Compound; Symmetry; System; Theory; Remark; Result
rhombohedral CuBiS2(10-10) surface; R-3m; 10.8-Å-thick slab; SOGGA; -; work function 5.22 eV
La6Co2Pd; -; film, in (11-20) orientation,, ~14 Å slab cut parallel to {10-10} of the hexagonal parent structure, with Y occupying the outermost La sites; MVS; -; work function 2.76 eV
monoclinic ZrTi4Ir(100) surface; C2/m; 4.0-Å-thick slab; HSE03; doubtful: it includes the strain energy of another functional's geometry; surface energy 2.45 J/m2
Hf4ZrS8Te2; C2/m; sheet, 2 layers; BEEF-vdW; -; ionization energy 5.32 eV
tetragonal CuCd2GaS4; I-42m; -; PBEsol+D3; -; mean electron effective mass 0.12 m_e
ScMnNi3Cu3; R3; -; PET-OMat-S (machine-learned potential); -; volume 12.9 Å³/atom
trigonal Ru9Ir5; P3m1; -; PBEsol; -; "density of states within about 0.4 eV of the Fermi level 0.868 states/eV per atom; shear modulus (Hill average) 192.3 GPa; Young's modulus (Hill average) 490.2 GPa; elastic constant C11 650.4 GPa; elastic constant C12 220.5 GPa; elastic constant C13 203.0 GPa"
cubic Ta3Ru(110) surface; Fm-3m; 6.8-Å-thick slab; TASK; -; work function 4.30 eV
trigonal BaMg2FeH8(10-10) surface; P-3m1; 3.9-Å-thick slab; HISS; -; electron affinity 1.40 eV
monoclinic RbAuBr4(001) surface; P2_1/c; 13.1-Å-thick slab; PBEsol; -; ionization energy 6.63 eV
monoclinic ordered Hf0.5ZrTi0.5SO3; C2; -; PBEsol; doubtful: the cell and its end members may not have kept one structure; energy of mixing from HfZr2TiO8 and HfZr2TiS8 in the C222 structure 219.9 meV/atom
TaCl3Br; C2/m; -; MACE-MPA-0+D3(BJ) (machine-learned potential); -; formation energy -1.45 eV/atom